Simulation summary

At the r2SCAN level, SrMnCoAs2 (I-4m2) shows an average volume of strontium atoms by Bader partitioning of 19.6 Å^3, an average volume of manganese atoms by Bader partitioning of 12.8 Å^3, an average volume of cobalt atoms by Bader partitioning of 14.1 Å^3 and an average volume of arsenic atoms by Bader partitioning of 27.8 Å^3.
According to r2SCAN, Au2InGa2 (P63/mmc) has a Fermi-level DOS including spin-orbit effects of 0.32 per eV per atom.
At the r2SCAN level, Pd2PtAl (I4/mcm) shows an average volume of palladium atoms by Bader partitioning of 16.3 Å^3, an average volume of platinum atoms by Bader partitioning of 20.1 Å^3 and an average volume of aluminum atoms by Bader partitioning of 5.5 Å^3.
According to r2SCAN, PtSi4P4 (P1) has an elastic modulus c44 of 67.6 GPa, an elastic modulus c55 of 87.8 GPa, an elastic modulus c66 of 80.3 GPa, an elastic modulus c14 of -7.3 GPa, an elastic modulus c15 of 14.4 GPa and an elastic modulus c16 of 1.2 GPa.